HfIn$_2$MnS$_6$Ti (space group C2, #5); DFT-r2SCAN; magnetization M 0.45 μB/atom
MoNi2Zn, (110) film, about 7 Å thick, with Cr for the outermost Mo; DFT-PBEsol; magnetization M 0.32 μB/atom
zircon-type CrEuO$_4$; HISS; magnetization M 1.17 μB/atom
Ag$_2$CoCu$_2$ (space group Fmmm, #69); PBEsol+SOC; magnetization M 0.31 μB/atom